First-principles data

Within DFT (r2SCAN), the neutral Ge vacancy in Y₂Zn₆Ge₃ [P31m, no. 157] (33-atom cell) is found to have a N(E) within ~0.4 eV of EF of 0.243 states/eV per atom.
K2Na3LiNi2O4 [C222] was studied in DFT (PBEsol), where its average distance from Li to its 4 nearest neighbors equals 2.166 Å.
Within DFT (r2SCAN), a (112̄0)-oriented HfCu₂ surface [P6/mmm, no. 191] (6.3 Å film) is found to have a mean nearest-neighbour distance of 2.550 Å, a separation of the film's two opposite outermost atomic planes of 4.293 Å and a shortest nearest-neighbor distance of 2.451 Å.
RhIr2Te6 [C2/m] was studied in DFT (PBEsol), where its N(E) within ~0.4 eV of EF equals 0.282 states/eV per atom.
Within hybrid DFT (HSE06), Cd₃HgZn₃S₇ [R3m, no. 160] is found to have a computed width of the largest electronic gap close to EF of 1.667 eV and a computed HOMO-LUMO energy gap ΔEHL of 1.667 eV.
Neutral interstitial C in Zr₃AlC [Cmcm, no. 63] (30-atom cell, from the pure elements) was studied in DFT (r2SCAN), where its formation enthalpy equals -0.3 eV.
Within N12, a (110)-oriented Cd₂OSe surface [Cmc2₁, no. 36] (10.8 Å film) (remark: doubtful: it includes the strain energy of another functional's geometry) is found to have a surface energy per unit area of 0.3 J m⁻².
Within SevenNet-l3i5+D3(BJ) (machine-learned potential), Bi incorporated on the Se sublattice (site 4 of 6) in Hf₃TiS₂Se₆ [P3m1, no. 156] (1 in 18) is found to have a substitution energy of 2.7 eV.
Within DFT (LDA), KSO₄ [P1̄, no. 2] is found to have a computed width of the largest electronic gap close to EF of 3.845 eV and a computed HOMO-LUMO energy gap ΔEHL of 3.845 eV.
Within DFT (r2SCAN), a neutral Hg-on-Ti antisite in TiHg2Cd [P4/mmm] (32-atom cell, from the pure elements) is found to have a formation enthalpy of 0.8 eV.
a (100)-oriented Nb₂In₅ surface [P4/mbm, no. 127] (5.0 Å film) was studied in hybrid DFT (HSE06) (remark: doubtful: it includes the strain energy of another functional's geometry), where its surface energy per unit area equals 1.2 J m⁻².
The neutral Ti vacancy (next to 3 C and 3 N) in HfTi₃C₂N₂ [R3̄m, no. 166] (32-atom cell, from the pure elements) was studied in SevenNet-0 (machine-learned potential), where its formation enthalpy equals 5.7 eV.
Within vdW-DF-cx, a (001)-oriented LiO₂ surface [Pbca, no. 61] (7.4 Å film) is found to have an IP of 5.1 eV.
Within DFT (r2SCAN), Ti5Ru4Rh [P4/mmm] is found to have a computed electronic band gap of 0.0 eV.
An isolated sheet of AsS₂ was studied in hybrid DFT (HSE06), where its electron affinity χ equals 3.4 eV.
a (100)-oriented MnFeCoNi surface [I4̄m2, no. 119] (5.2 Å film) was studied in HSEsol, where its net spin moment equals 2.5 μB per atom.
YPdAs [Pnma, no. 62] was studied in MS0, where its E_form equals -1.3 eV/atom.
Within rev-vdW-DF2, In incorporated on the Nb sublattice (5-fold site) in Ba₂Nb₅O₉ [P4/mmm, no. 123] (1 in 10) is found to have a N(E) within ~0.4 eV of EF of 0.221 states/eV per atom.
A neutral C interstitial in ZnIr₂Sn₂ [P3̄m1, no. 164] (30-atom cell) was studied in DFT (r2SCAN), where its largest displacement of a host atom equals 0.867 Å.
a (010)-oriented LaSb₂ surface [P2₁/c, no. 14] (3.6 Å film) was studied in DFT (PBEsol), where its mean nearest-neighbour distance equals 2.972 Å, its separation of the film's two opposite outermost atomic planes equals 1.867 Å and its shortest nearest-neighbor distance equals 2.857 Å.
Within HSEsol, Rh substituting for Ti (15-fold site) in Ti5Ge3 [P63/mcm] (1 in 20) is found to have a N(E) within ~0.4 eV of EF of 0.469 states/eV per atom.
Within HSE06@PBE, an isolated sheet of Sn₂S₃Se [Cm, no. 8] (1 layer) is found to have a computed electronic band gap of 1.9 eV.
A sheet of SnSe2 [R-3m] (1 layer) was studied in DFT (LDA), where its IP equals 6.2 eV.
Au incorporated on the In sublattice in Bi2Te3-type In₂Te₃ (12.5% Au) was studied in MS1, where its N(E) within ~0.4 eV of EF equals 0.377 states/eV per atom.